Computed values

## β-Si₃N₄(0001) with 6.0 × 10¹⁴ NH₂/cm² and 6.0 × 10¹⁴ NH/cm², etch step (*N)2Si(OH)2 + H2O(g) + H2O(g) → (*N)Si(OH)3 + *NH + H2O(g) (H2O breaking the Si-N back bond, with a second H2O as the proton's relay; once the site has reacted with 1 H2O; the site also has a dative bond to *NH2), cell area 1.50 nm²
RPBE//r2SCAN+rVV10 results
remark: not checked against measurements; a better way to the gas may need less; includes the relief of any strain from the step before; other bonds change too
energy required to desorb the volatile reaction product: 0.38 eV

## low-density amorphous InGaZnO₄ (5.24 g/cm³), O atom (neighbours Ga at 1.83 Å (which has 4 O), Zn at 1.99 Å (4 O), In at 2.04 Å (5 O)), defect-free cell from quench 7, reconstructed into a lower-energy geometry, 1 eV spectral smearing, energy scale anchored to the experimental peak of ZnO
LAK with a full core hole on r2SCAN geometries results
remark: not checked against measurements; a learned potential made the glass
O K-edge absorption cross section at the 1st of 3 peaks: 0.93 Mb
cross section at the 2nd of 3 maxima in the O K-edge NEXAFS: 0.74 Mb
O K-edge XANES peak cross-section (peak 3 of 3): 0.62 Mb

## Sr-site co-substituted SrZrO₃ perovskite (1 Bi + 1 Na, 8-f.u. cell), most stable configuration found, fully relaxed, P1 symmetry, pseudocubic a ≤ b ≤ c
PBEsol on r2SCAN+rVV10 geometries results
remark: not checked against measurements; functionals give different space groups
mean Born dynamical charge of strontium in the a direction: 2.46 e
mean Born effective charge Z*_bb of Sr: 2.55 e
average Born effective charge of Sr along the c axis: 2.52 e
mean Born dynamical charge of bismuth in the a direction: 4.69 e
mean Born effective charge Z*_bb of Bi: 3.93 e
average Born effective charge of Bi along the c axis: 4.15 e

## shorted capacitor of wurtzite Al0.67Sc0.33N (0001) on Pt(111) and under Ti(0001), 8 cation planes thick, ordered alloy with zigzag chains of the rarer cation, fcc Pt and hcp Ti strained to fit the film, single domain, polarized toward the top interface, planes counted from the interface that the polarization points away from
r2SCAN+rVV10 results
remark: not checked against measurements; an electrode reconstructed; an interface reacted
DOS at the Fermi level in cation layer 7: 0.031 per eV per cation
DOS at the Fermi level in cation layer 8: 0.12 per eV per cation

## zircon-type HfSiO₄, point defect Bi_Hf, total spin moment of 0 μB in the +1 charge state and 1 μB in the 0 charge state
HISS + one-dimensional multiphonon theory with HSE06 coupling results
remark: other routes probably dominate; depends on where the coupling is taken; such values missed their lab check badly, and real capture can be far faster
hole-capture cross section of the 0 charge state at room temperature, direct multiphonon process: 1.2e-21 cm²

## bare (111)-oriented copper surface, surface Cu atom (bonded to 9 Cu, and to Cl of the adsorbate; level with the adsorbate-free surface's top heavy atom; one of 6 alike) beside the adsorbed product of the step WCl4* → WCl3* + Cl* (earlier: WCl5 dissociates at its bond to Cl), surface coverage 1.14 nm⁻²
r2SCAN ΔSCF on r2SCAN+rVV10 geometries results
remark: its lab check passed, but had no case like this; the product may have lower forms
Cu 2p3/2 BE (vs. E_F, one-point calibration to experiment): 932.58 eV
Cu 2p3/2 CLS relative to the substrate component: -0.23 eV
initial-state contribution to the Cu 2p3/2 core-level shift relative to the substrate peak: -0.38 eV
final-state contribution to the Cu 2p3/2 core-level shift relative to the substrate peak: 0.15 eV

## the transition state of the gas-phase ligand exchange MoO2(acac)2 + SiH3N(CH3)2 → MoO2(N(CH3)2)(acac) + SiH3OC(CH3)(CHC(CH3)(O)), singlet path, step 1 of 2; acac: acetylacetonate
ωB97X-D3(BJ) results
Si–O separation for the bond created by the reaction: 2.11 angstrom
Mayer bond order of the Si–O bond formed in the reaction: 0.31

## bare GaSb(110), etch step *SbH + HCl(g) → Cl (on 1 Ga) + *SbH-H (HCl splitting its H-Cl bond; once the site has reacted with 1 HCl), 1.58 nm² cell
transition-state theory on r2SCAN+rVV10 results
remark: not checked against measurements
log₁₀ of the barrier-crossing rate (s⁻¹ per free site) from the gas phase at 250 °C and 1 Torr: 2.4
log₁₀ of the barrier-crossing rate (s⁻¹ per free site) from the gas phase at 600 °C and 1 Torr: 2.8
log10 of the rate constant in s⁻¹ for reaction from the adsorbed state at 25 °C: 1.4
log10 of the rate constant in s⁻¹ for reaction from the adsorbed state at 250 °C: 6.5
log10 of the rate constant in s⁻¹ for reaction from the adsorbed state at 600 °C: 9.2

## fluorinated (111) surface of cubic bixbyite In₂O₃ with 3.4 bridging F atoms per nm², O atom (in C5H7O2; bonded to C, and to In of the surface; one of 2 alike) of reacted acetylacetone (enol) (split into C5H7O2 (on In) and H (on O)), surface coverage 0.56 nm⁻²
r2SCAN+rVV10 results
remark: other products may be lower
bond distance R(O–C): 1.28 angstrom
interatomic distance of the O-In bond (adsorbate to substrate): 2.21 angstrom
height above the topmost non-hydrogen atom of the adsorbate-free surface: 0.2 angstrom

## Si0.5Ge0.5(100)-(2×1), with one Cl on each dimer atom, etch step (*Ge)2(*GeCl)SiCl + Cl(g) → (*Ge)2SiCl2 + *GeCl• (Cl• breaking the Si-Ge dimer bond, from the Si side), at a site where one Si atom starts bonded to Cl at 2.04, Ge at 2.38, Ge at 2.39, Ge at 2.46 Å, 1.22 nm² cell
r2SCAN+rVV10 results
remark: one random arrangement of the alloy
product-state length of the new Si-Cl bond: 2.06 angstrom

## amorphous In-Ga-Zn oxide (In:Ga:Zn = 3:1:1), Zn atom (bonded to 4 O; 2.29 Å from the defect) at an O vacancy (charge 0; the missing O was bonded to 2 In and 2 Zn; nearest metals Zn at 1.5 Å, In at 1.9 Å, In at 2.3 Å, Zn at 2.3 Å and Zn at 3.5 Å)
HSE06 on r2SCAN geometries results
remark: such values missed their lab check; a learned potential made the glass; it may ionize in a larger cell
⁶⁷Zn quadrupole coupling C_Q (eQV_zz/h): 26.5 MHz

## cubic HfN in Fm3̄m, cubic, K diffusion by exchange with a vacancy, replacing hafnium, with a hafnium-site vacancy as its partner
r2SCAN results
remark: not checked against measurements; activation energies built on it missed their lab check
migration barrier in all three dimensions: 4.45 eV
energy of the highest solute–vacancy exchange transition state above the lowest-energy solute–vacancy pair: 2.87 eV